Computed values

rhombohedral NdFe12B6 (R-3m) by r²SCAN (remark: 4f levels left out) -> calculated VBM–CBM gap 0.0 eV
tetragonal YPt5As(001) (P4/mmm) by the study of adsorption in the RPA (on RPBE's orbitals and structures) -> RPA site energy difference for adsorbed H (atop minus most favorable other site) 0.15 eV
inverse spinel Zn2SnO4 (Imma) by DD-RSH-CAM with spin-orbit coupling -> calculated VBM–CBM gap 4.3 eV
La6WO12 (R-3), interstitial Na by the study of a defect (r²SCAN, against HSE06's band edges, with one trapped carrier's self-interaction removed) -> defect formation energy (DFE) with EF at the center of the band gap, under defect-favoring growth conditions -0.02 eV, formation energy of interstitial Na at mid-gap, referenced to elemental Na -0.74 eV
monoclinic Cu4CdGe2S7 (Cc) by r²SCAN -> calculated VBM–CBM gap 0.7 eV
monoclinic Ho2HgO4 (C2/m) by r²SCAN -> formation energy -2.9 eV per atom
rhombohedral Hf4C3N(01-18) (R-3m) by r²SCAN -> workfunction 3.2 eV
L12 La3In (Pm-3m) by r²SCAN+rVV10 (remark: the magnetic order is undecided) -> largest atomic magnetic moment 0.14 Bohr magnetons, spontaneous magnetization 0.06 T, modulus of the electron spin polarization P(EF) 15 %, energy by which FM order is favored over the best competing order 1 meV per magnetic atom
trigonal SbS (P-3m1) by r²SCAN+D4 -> net magnetization 0.0 μB per atom
monoclinic Co3Ge4(10-1) (C2/m) by r²SCAN -> workfunction 4.3 eV
orthorhombic Mg3Au2In (Pmc21) by r²SCAN -> G 22 GPa, E 59 GPa
cubic Mn2FeRh (F-43m) by r²SCAN -> mass density 8.20 g/cc, E_compound − E_competing phases 134 meV atom⁻¹, cohesive energy Ec 4.29 eV per atom, total DOS at the Fermi energy 0.47 per eV per atom
alpha-Ta5Si3 (I4/mcm) by r²SCAN -> formation energy -0.6 eV per atom; vs expt.: formation enthalpy -76 kcal/mol (298 K)
monoclinic Ca2CrTaO6 (P21/c) by r²SCAN+U -> formation energy -3.2 eV per atom
tetragonal Sm2Cu2Cd (P4/mbm) by r²SCAN+rVV10 -> mass density 8.34 g/cc, E_compound − E_competing phases -3 meV atom⁻¹, total DOS at the Fermi energy 0.82 per eV per atom
triclinic Ba3SrCa2W2O12(001) (P1) by r²SCAN (remark: with the H2O split) -> E_ads (H2O, metal/metalloid ion site) -2.02 eV
monoclinic Ga3AsTeSe2 (Cm) by r²SCAN+rVV10 -> formation energy -0.5 eV per atom
Ga2Se5 (C2/m) by r²SCAN+D4 -> mass density 5.05 g/cc, E_compound − E_competing phases 36 meV atom⁻¹
hexagonal ScCoGe (P-62m) by r²SCAN -> mean atomic volume 16 Å³ per atom
rhombohedral La6TaO12 (R-3) by r²SCAN -> mass density 6.56 g/cc, E_compound − E_competing phases 50 meV atom⁻¹, cohesive energy Ec 6.98 eV per atom, total DOS at the Fermi energy 0.52 per eV per atom
rhombohedral Ni7GeC32O32 (R3), spin-unpolarized by r²SCAN+rVV10 -> formation energy -0.6 eV per atom
orthorhombic La3Ni4Si4 (Immm) by PBEsol -> mean atomic volume 18 Å³ per atom
orthorhombic La2NHCl2 (Ibam), oxygen substituting for hydrogen by the study of a defect (r²SCAN, against HSE06's band edges) -> defect formation energy (DFE) with EF at the center of the band gap, under defect-favoring growth conditions 0.22 eV
Hf5CuPb3 (P63/mcm), (10-10) surface by r²SCAN -> surface formation energy 1.2 J/m^2
monoclinic Sr2MgTeO6 (C2/m) by HSE06 -> minimum direct CB1–CB2 splitting near the CBM (HSE06, up to 5 eV) 2.83 eV
orthorhombic Cr2B3 (Cmcm), spin-unpolarized by r²SCAN -> calculated VBM–CBM gap 0.0 eV
triclinic Ba8RuNb7O28 (P1) by HSE06 -> calculated direct band gap 2.57 eV
hexagonal ThAl3(30-31) (P63/mmc) by r²SCAN -> workfunction 3.7 eV
tetragonal ZrVGe(001) (I4/mmm) by r²SCAN -> surface formation energy 1.9 J/m^2
hexagonal HoRh3B2 (P6/mmm) by r²SCAN -> formation energy -0.8 eV per atom
monoclinic Zr3TiN (C2/m) by PBEsol -> mean atomic volume 18 Å³ per atom
B3 BeTe, lead substituting for tellurium by the study of a defect (r²SCAN, against HSE06's band edges) -> defect formation energy (DFE) with EF at the center of the band gap, under defect-favoring growth conditions 2.83 eV